Computed values

We ran transition-state theory on optB88-vdW//r2SCAN+rVV10 on the reaction [C4H10O3P]* + HfCp(NMe2)3 → NMe2* + [C4H10O3P]Hf(C5H5)(NMe2)2* (HfCp(NMe2)3 = (cyclopentadienyl)tris(dimethylamido)hafnium) at a full inhibitor layer of butylphosphonic acid (bound by BuPO3H2 → PC4H10O3* + ½ H2; 5.4 per nm²) on clean Cu(111) surface (1.48 nm² surface unit cell, gas-phase pressure of 10 Pa) (remark: not checked against measurements; a higher saddle may lie on the way; a surface atom is drawn up, over an unknown barrier; an inhibitor lifts off the surface, over an unknown barrier; from a constrained structure, not a true saddle; the true top may be higher; with estimated vibrations) and found that its Arrhenius activation energy of the reaction from the adsorbed state (250 °C) is 0.61 eV, its log10 of the rate constant of the reaction from the adsorbed state in s⁻¹ (250 °C) is 6.8 and its log10 of the forward rate per site in s⁻¹, ignoring the reverse reaction (250 °C) is -1.8.

When the reaction O-H* + MoO2Cl2 → O-MoO2Cl* + HCl at a full inhibitor layer of trimethoxy(propyl)silane (bound by Si(nPr)(OMe)3 + H* → SiC5H13O2* + CH4O; 2.8 per nm²), less one molecule per cell, on amorphous SiO₂ with 4.1×10¹⁴ OH/cm² (1.45 nm² surface unit cell, gas-phase pressure of 10 Pa) is calculated with transition-state theory on r2SCAN+rVV10 (remark: not checked against measurements; one patch of a glass that a learned potential made; the slab has a lower form; with estimated vibrations), the Arrhenius activation energy of the reaction from the adsorbed state (400 °C) is 0.85 eV, the log10 of the prefactor of the reaction from the adsorbed state in s⁻¹ (400 °C) is 13.2, the log10 of the rate constant of the reaction from the adsorbed state in s⁻¹ (400 °C) is 6.8, the log10 of the reverse rate constant in s⁻¹ (400 °C) is 8.1, the Arrhenius activation energy of desorption of the gaseous product (400 °C) is 0.37 eV and the log10 of the prefactor of desorption of the gaseous product in s⁻¹ (400 °C) is 15.3.